formula & space group & functional & remark & total magnetic moment per atom [μB/atom] \\
\hline
cubic W$_{2}$Sc & Fd$\bar{3}$m & DFT-r2SCAN & - & 0.00 \\
trigonal SrBNCl$_{2}$ & P3m1 & r2SCAN+rVV10 & - & 0.00 \\
monoclinic cadmium diphosphate & C2/m & r2SCAN+D4 & - & 0.00 \\
tetragonal ZnCuS$_{2}$ & P$\bar{4}$m2 & DFT-r2SCAN & - & 0.00 \\
orthorhombic Si$_{2}$CN$_{4}$ & Aea2 & DFT-r2SCAN & - & 0.00 \\
matlockite lead fluorochloride & - & DFT-r2SCAN & - & 0.00 \\
monoclinic AuPt$_{7}$O$_{16}$ & C2/m & DFT-r2SCAN & the magnetic order is undecided & 0.04 \\
tetragonal zinc(II) selenide & P4/nmm & r2SCAN+rVV10 & - & 0.00 \\